{"formula": "bare Ta(110)", "case": "Br atom (bonded to 4 Ta of the surface) of reacted HBr (split into Br (on Ta) and H (on Ta)), coverage 0.81 per nm²", "xc": "RPBE ΔSCF on r2SCAN+rVV10 geometries", "remark": "other products may be lower", "Br 3d5/2 BE (vs. E_F, one-point calibration to experiment) [eV]": 70.16}